Computed values

bare W(110), MoCl5 adsorbed on a full inhibitor layer of (dimethylamino)dimethyl(octyl)silane (bound by SiMe2(nOct)(NMe2) → SiC11H26N* + CH3*; 1.3 per nm²), less one molecule per cell,, 1.48 nm² cell, gas at 10 Pa; transition-state theory on optB88-vdW//r2SCAN+rVV10 (remark: not checked against measurements; the inhibitors move aside, over an unknown barrier; with estimated vibrations); log10 of the equilibrium fractional coverage by the intact molecule, ignoring reactions (400 °C) 0.0
titanium trialuminide in I4/mmm, #139, H interstitial (H$_\text{i}$), energetically most favorable site, gaseous H$_{2}$ as the H reservoir; r2SCAN+rVV10 on rescaled r2SCAN geometries (remark: not checked against measurements); solution energy (without zero-point energy) 0.10 eV; solution energy (with zero-point energy from r2SCAN) 0.14 eV
fcc/B20 interface with Cu(111) ∥ CoSi(001), layers listed bottom to top, 14:4 commensurate supercell, up to 0.5% strain, close-packed directions misaligned by 8° between successive crystals; PBEsol + Landauer transport (remark: the same calculation in r2SCAN missed its lab check on sharp joins of pure metals; an idealized interface; sensitive to the cell, as the crystal has few channels; its magnetic state is unsure); specific resistance of one spin channel alone (spin up) 45.8 fΩ m²; specific resistance of one spin channel alone (spin down) 45.7 fΩ m²
hydrogen-terminated Si(001)-2×1 surface with an in-plane strain of −3.0%, neutral Sn atom on Si's site, computational cell spanning 2.22 nm^2; r2SCAN+rVV10; change in the cell's outward dipole (with Sn in the sixth atomic layer, from the slab with Sn in the ninth atomic layer) 0.00 e Å
bare C54 TiSi$_{2}$(001) surface, Mo(CO)6 adsorbed, 1.57 nm² periodic slab model; transition-state theory on r2SCAN+rVV10 (remark: not checked against measurements; includes a rearrangement of the surface; the adsorbed molecule has a nearly broken bond; the slab has a lower form); Arrhenius activation energy of molecular desorption (250 °C) 3.12 eV; log10 of the prefactor of molecular desorption in s⁻¹ (250 °C) 20.3; log10 of the rate constant of molecular desorption in s⁻¹ (150 °C) -16.9; log10 of the rate constant of molecular desorption in s⁻¹ (250 °C) -9.8; log10 of the rate constant of molecular desorption in s⁻¹ (350 °C) -5.0; log10 of the rate constant of molecular desorption in s⁻¹ (450 °C) -1.6
isolated Ru atom on free-standing monolayer h-BN with a four-atom hole (one N and its 3 neighbours) passivated by one H on each of its 6 rim atoms; HSE06+rVV10 on r2SCAN+rVV10 geometries (remark: the same calculation in r2SCAN+rVV10 missed its lab check; a lower state that displaces an atom of the sheet isn't counted); binding energy (at its deepest site, against the free atom, positive if bound) 0.79 eV; energy relative to an adatom on the pristine sheet (at its deepest site) 0.01 eV
the Σ83 (119)[1-10] symmetric tilt grain boundary in fluorite CoSi2; PBEsol (remark: not checked against measurements; may include another fault beside the boundary; a lower structure may exist; may not be converged); work of separation 4.01 J/m²
wurtzite Al$_{0.75}$Sc$_{0.25}$N doped with 2.08% Lu on the cation sites, stress-free, one Al$_{35}$Sc$_{12}$LuN$_{48}$ SQS, homogeneous ferroelectric reversal along the path through the layered-hexagonal nonpolar reference; r2SCAN (remark: the same calculation in r2SCAN+rVV10 missed its lab check; real films switch at far lower fields); intrinsic coercive field from the path's steepest slope (forward) 18.4 MV/cm; intrinsic coercive field from the path's steepest slope (backward) 17.5 MV/cm
amorphous Si$_{3}$N$_{4}$ film surface with NH$_{2}$ and NH site densities of 4.3 and 4.3 nm⁻², respectively, (cyclopentadienyl)tris(dimethylamido)hafnium adsorbed on a full inhibitor layer of CF3COOH (bound by CF3COOH + NH2* → C2O2F3* + NH3; 3.4 per nm²), less one molecule per cell,, 1.16 nm² surface unit cell, gas-phase pressure of 10 Pa; transition-state theory on optB88-vdW//r2SCAN+rVV10 (remark: not checked against measurements; one patch of a glass that a learned potential made; the slab has a lower form; with estimated vibrations); log10 of the equilibrium fractional coverage by the intact molecule, ignoring reactions (250 °C) -3.5
Mo((CH3)3CNH)((CH3)3CN)(NH2) adsorbed on Mo/N-terminated β-Mo2N(001); rev-vdW-DF2 (remark: the program warned about an electronic state); net Bader charge on the adsorbate -0.75 e; work function change on adsorption (one adsorbate per 1.62 nm²) -0.85 eV; highest harmonic wavenumber of the adsorbate 3420 cm-1
O interstitial in 1:4:1 (In:Ga:Zn) amorphous In-Ga-Zn oxide, at a site where it rests at charge 0 as a peroxide ion, with O bonded to Ga at 1.89 Å, In at 2.11 Å, and O bonded to Ga at 1.94 Å, Zn at 2.10 Å, Fermi level at the conduction band minimum, against ½O2; DD-PBE0 (remark: a learned potential made the glass; not checked against measurements, and a related check on crystals missed; a single hole may be bound too weakly; one site in one model); formation energy (charge -1) -0.61 eV
TiN in Fm-3m, dissolved W, rich limits set by the pure elements or spontaneous vacancies, ignoring other compounds; PBEsol on r2SCAN geometries (remark: the same calculation in r2SCAN missed its lab check); equilibrium activation energy of diffusion by Ti vacancies, from its most stable site (Ti-rich) 6.94 eV; equilibrium activation energy of diffusion by Ti vacancies, from its most stable site (N-rich) 4.40 eV
clean Si(001)-2x1, reaction PH3(g) → PH2* + H* (dissociative adsorption) at facing atoms of two dimer rows (bare Si and bare Si), 2.36 nm² simulation cell; rev-vdW-DF2//r2SCAN+rVV10 (remark: not checked against measurements); adsorption energy before reaction (negative if bound) -1.14 eV
perovskite-phase SrTiO$_{3}$ with Hf occupying 1 of the Ti sites in 4 formula units, (001) epilayer with +2% strain along both in-plane directions, space group P1, referred to pseudocubic axes a ≤ b, monodomain, constant strain, 0 K; LDA (remark: the same calculation in r2SCAN+rVV10 missed its lab check; for one orientation of the dopants; the cell is polar, so this may be a frozen ferroelectric's response; omits the quantum motion that keeps real SrTiO3 non-polar); lowest principal static permittivity 52.2; middle principal static permittivity 64.5; highest principal static permittivity 101
amorphous In-Ga-Zn oxide (In:Ga:Zn = 3:1:1), H on metal at an O vacancy holding one H (charge +1); HSE06 on r2SCAN geometries (remark: such values missed their lab check, which had only other elements; a learned potential made the glass; some sites include a lasting rearrangement of the glass); size of the quadrupole coupling C_Q of ²H (mean over 12 sites) 0.054 MHz; size of the quadrupole coupling C_Q of ²H (lowest of 12 sites) 0.017 MHz; size of the quadrupole coupling C_Q of ²H (highest of 12 sites) 0.084 MHz; scatter (1σ) of the size of the quadrupole coupling C_Q of ²H (over 12 sites) 0.018 MHz; size of the quadrupole coupling C_Q of ²H (mean over the 3 sites where it's bonded to 2 In) 0.064 MHz; size of the quadrupole coupling C_Q of ²H (mean over the 4 sites where it's bonded to 1 In and 1 Ga) 0.054 MHz
zinc-blende Si$_{0.5}$Ge$_{0.5}$ in F$\bar{4}$3m, #216, Ga–H complex (Ga$_\text{Si}$–H$_\text{i}$), ordered alloy, ground-state structure in each charge state; r2SCAN (remark: not checked against measurements); relaxation volume (charge 0) 12.5 Å³; slope of the formation energy with tensile biaxial strain in the (001) plane (charge 0, minimum over orientations) -86 meV/%; slope of the formation energy with tensile biaxial strain in the (001) plane (charge 0, maximum over orientations) -86 meV/%; slope of the formation energy with tensile strain under uniaxial stress along [110] (charge 0, minimum over orientations) -52 meV/%; slope of the formation energy with tensile strain under uniaxial stress along [110] (charge 0, maximum over orientations) -31 meV/%
silicon carbide in P6$_{3}$mc, #186, recoiling C atom, polytype 4H, site: one of the inequivalent positions, coordination: 4 Si, cell: 192 atoms at 0 K, recoil: ≈3° off a bond axis and toward that neighbor, angle to closest bond direction: 3°, angle to c: 68°, impact parameter: 0.1 Å to Si lying 1.9 Å ahead, recoil energy: 42.8 eV, one run; RPBE on r2SCAN geometries (remark: not checked against measurements); energy stored in the relaxed damage 15.27 eV
clean Ru(0001), (benzene)(1,3-cyclohexadiene)ruthenium adsorbed on a full inhibitor layer of (dimethylamino)trimethylsilane (bound by SiMe3(NMe2) → SiC5H14N* + ½ H2; 1.9 per nm²), less one molecule per cell,, 1.57 nm² periodic slab model; transition-state theory on optB88-vdW//r2SCAN+rVV10 (remark: not checked against measurements; with estimated vibrations); Arrhenius activation energy of molecular desorption (250 °C) 1.90 eV; log10 of the rate constant of molecular desorption in s⁻¹ (150 °C) -4.5; log10 of the rate constant of molecular desorption in s⁻¹ (250 °C) -0.2; log10 of the rate constant of molecular desorption in s⁻¹ (350 °C) 2.7
zinc in P6$_{3}$/mmc, #194, slip by 1/3[-12-10] on (10-10); PBEsol on r2SCAN geometries (remark: not checked against measurements); unstable stacking fault energy (relaxed only along the normal) 636 mJ/m²
aqueous [Mg(C2H6O7P2)(H2O)4], octahedral, singlet, ligand bound by 2 phosphoryl O, protonated at alcohol O and phosphoryl O ×2; ligand, in any protonation state: 1-hydroxyethane-1,1-diphosphonate; ωB97M-V/SMD//B3LYP-D4 with no outer waters; HOMO energy -9.772 eV; LUMO energy (may be a diffuse state) 0.474 eV; continuum solvation energy -304.3 kJ/mol; dipole moment 24.21 D
gaseous Mo(NMe2)4⁻, doublet, anion of: tetrakis(dimethylamido)molybdenum; ωB97X-D3(BJ) (remark: the ion is at best metastable); Hirshfeld charge on the Mo atom 0.57 e; Hirshfeld charge on each dimethylamido ligand -0.39 e; Hirshfeld spin population on the Mo atom 0.72; Hirshfeld spin population on each dimethylamido ligand 0.07
gas-phase dissociation WO(NMe2)⁻ → WO⁻ + NMe2; ωB97M-V//ωB97X-D3(BJ) (remark: not checked against measurements; a ground state's spin is unsure); dissociation energy at 0 K 3.68 eV
the gas-phase reaction Si(CH3)3(N(CH3)2) + B(OH)(OSiH3)2 → Si(CH3)3(OB(OSiH3)2) + HN(CH3)2, second reactant: a molecular model of boron's hydroxyl; surface modeled: silica; ωB97X-D3(BJ); reaction entropy at 298 K and 1 bar -11.7 J/(mol K); zero-point contribution to the reaction enthalpy 1.5 kJ/mol
O vacancy with added H near the amorphous Al$_{2}$O$_{3}$/amorphous InGa$_{3}$Zn$_{2}$O$_{8}$ interface, distance from interface 1 into the amorphous Al$_{2}$O$_{3}$: 0.7 Å; HSE06 (remark: one site in one model; a lower structure may be missing; the passivant doesn't stay bonded at the defect; includes a wider rearrangement of the stack; not checked against measurements); binding energy (positive if bound) relative to interstitial H 4.1 Å into the amorphous Al2O3 (Fermi level at the VBM of amorphous InGa3Zn2O8) 0.72 eV; binding energy (positive if bound) relative to interstitial H 4.1 Å into the amorphous Al2O3 (Fermi level at the CBM of amorphous InGa3Zn2O8) 0.72 eV
HPO$_{4}$²⁻ anion in an aqueous medium, singlet, protonated at phosphoryl O; ligand, in any protonation state: phosphate; B3LYP-D4/C-PCM with no outer waters; O-H bond length of the most positive H 0.970 Å; zero-point energy 65.9 kJ/mol
isolated neutral P–Ca atom pair, lowest state identified, atoms colliding head-on, vs. initial relative kinetic energy; scalar-relativistic Hartree-Fock (remark: not checked against measurements); distance of closest approach (at 1 eV) 2.192 Å; distance of closest approach (at 3 eV) 1.983 Å; distance of closest approach (at 10 eV) 1.595 Å; distance of closest approach (at 30 eV) 1.258 Å; distance of closest approach (at 100 eV) 0.966 Å; distance of closest approach (at 300 eV) 0.690 Å
amorphous In-Ga-Zn oxide (In:Ga:Zn = 5:1:6), O atom (bonded to 3 In and 1 Zn; 3.99 Å from the defect) at interstitial H (charge -1; as H on metal; nearest metals In at 1.9 Å, In at 1.9 Å, In at 2.8 Å, Zn at 3.0 Å and Zn at 3.2 Å); r2SCAN (remark: such values missed their lab check; a learned potential made the glass; usually not the lowest form at this charge); quadrupole coupling C_Q of ¹⁷O -1.73 MHz; field-gradient asymmetry η 0.78
ZrO$_{2}$ (polar orthorhombic Pca2₁) doped with Ga on 6.25% of the cation sublattice and charge-balanced by vacancies on 1.56% of O sites, (001) film, -3% biaxial strain, Zr$_{30}$Ga$_{2}$O$_{63}$ SQS cell, single domain, axis 1 = long axis, axis 3 ∥ P (fluorite reference); r2SCAN+rVV10 (remark: not checked against measurements); piezoelectric constant e31 0.23 C/m²; piezoelectric constant e32 -2.20 C/m²; piezoelectric constant e15 0.15 C/m²; piezoelectric constant e24 1.09 C/m²
the reaction Al(acac)Cl* → AlCl* + acac* on Al/Ni-terminated NiAl(110), acac: acetylacetonate; r2SCAN+rVV10//rev-vdW-DF2 (remark: the same calculation in rev-vdW-DF2 missed its lab check); activation barrier from the adsorbed reactant 1.72 eV
(001)-oriented anatase TiO$_{2}$/ZrO$_{2}$ superlattice, 3 and 1 cation planes in turn, stress-free, space group C2, the ideal anatase cell's axes a ≤ b; r2SCAN+rVV10 (remark: not checked against measurements; its symmetry isn't settled); mean polar displacement of Ti along a 0.020 Å; mean polar displacement of Ti along b 0.020 Å; mean polar displacement of Ti along c 0.000 Å
gaseous GaCl(PH3), name: chloro(phosphine)gallium; PBE0-D3(BJ)//ωB97X-D3(BJ) (remark: not checked against measurements); vertical ionization energy 8.94 eV; adiabatic ionization energy 8.17 eV; vertical electron affinity 0.13 eV; adiabatic electron affinity 0.26 eV; anion vertical detachment energy 0.39 eV
a-SiO$_{2}$ with 4.1 Si-CH$_{3}$ groups/nm², etch step (*O)2Si(CH3)2 + HF(g) + NH3(g) → (*O)2SiF(CH3) + CH4(g) + NH3(g) (HF replacing CH3, with NH3 as the proton's relay), Si site with initial bond lengths Si-O 1.64, 1.65 Å and Si-C 1.84, 1.85 Å, breaking the 1.84 Å bond, 1.45 nm² cell; HSE06-D3(BJ)//r2SCAN+rVV10 (remark: not checked against measurements; may include the release of crowding strain; one patch of a glass that a learned potential made; one site of one small amorphous model); reaction energy (from the separated reactants to the separated products) -1.84 eV; reaction energy (from the separated reactants to the adsorbed products, before desorption) -2.26 eV